First-principles data

formula  symmetry  functional  result
Cs₂LiFeC₆N₆  Fm3̄m, #225  HSE12  maximum local spin moment 1.033 μB
Ba₂ZnO₂Cl₂  C2/m, #12  r2SCAN meta-GGA  formation energy from the elements -2.56 eV atom⁻¹